Simulation summary

Zr3IrN (space group Cmcm, #63) by the RPA on the bulk modulus (on r2SCAN's orbitals) => B0 (RPA) 188 GPa
Ti3MoC4 (space group R-3m, #166) by the RPA on the bulk modulus (on r2SCAN's orbitals) => B0 (RPA) 281 GPa
Ge3Te2Se (space group P-3m1) by the RPA on the bulk modulus (on r2SCAN's orbitals) => B0 (RPA) 58.3 GPa
Y5Ti3N8 (space group R-3m, #166) by the RPA on the bulk modulus (on r2SCAN's orbitals) => B0 (RPA) 205 GPa